Calculated properties

When Ba<sub>3</sub>CeTh<sub>2</sub>N<sub>6</sub> (C2/m, no. 12) is calculated with r2SCAN shifted to the HSE06 gap, the theoretical absorption onset relative to the band gap is 0.27 eV, the energy at which direct absorption first reaches 10 per micrometre is 1.89 eV, the optical absorption coefficient for vertical transitions at a wavelength of 589 nm is 12 per μm and the ideal solar cell efficiency for a 0.5 μm thick absorber with direct absorption only is 24.3 %. We ran r2SCAN shifted to the HSE06 gap on TlEr2Cu3S5 (Cmcm) (remark: 4f levels left out) and found that its theoretical absorption onset relative to the band gap is 0.39 eV, its energy at which direct absorption first reaches 10 per micrometre is 3.11 eV, its optical absorption coefficient for vertical transitions at a wavelength of 589 nm is 0.00 per μm and its ideal solar cell efficiency for a 0.5 μm thick absorber with direct absorption only is 7.3 %. We ran r2SCAN+rVV10 shifted to the HSE06 gap on Ta3TeI3Br4 (P3m1) and found that its theoretical absorption onset relative to the band gap is 0.00 eV, its energy at which direct absorption first reaches 10 per micrometre is 1.83 eV, its optical absorption coefficient for vertical transitions at a wavelength of 589 nm is 1.3 per μm and its ideal solar cell efficiency for a 0.5 μm thick absorber with direct absorption only is 32.0 %. When Ca<sub>2</sub>Ga<sub>2</sub>O<sub>2</sub>Se<sub>3</sub> (P-3m1, no. 164) is calculated with r2SCAN+rVV10 shifted to the HSE06 gap, the theoretical absorption onset relative to the band gap is 2.31 eV, the energy at which direct absorption first reaches 10 per micrometre is 3.87 eV, the optical absorption coefficient for vertical transitions at a wavelength of 589 nm is 0.32 per μm and the ideal solar cell efficiency for a 0.5 μm thick absorber with direct absorption only is 4.4 %.